First-principles data

compound & space group & functional & result \\
\hline
Li₃MnO₄ (lithium manganese oxide) & Pmn2₁, No. 31 & r2SCAN+U & formation enthalpy -1.99 eV atom⁻¹ \\
Ra₂BiTaO₆ (radium bismuth tantalum oxide) & C2, No. 5 & DFT-HSE06 & atomic volume 16.5 Å3/atom \\